Compound  System  Theory  Remark  Activation barrier from the adsorbed reactant [eV]  Energy of the transition state relative to the gas-phase reactant [eV]
reaction Si2Cl6* → 2 SiCl3* on Si-terminated IrSi(011) (axes b < a < c) precovered with 5.1 F per nm²  surface cell area 1.57 nm²  r2SCAN+rVV10//rev-vdW-DF2  the same calculation in rev-vdW-DF2 missed its lab check on clean surfaces' barriers; only an estimate, as no saddle converged  2.73  2.05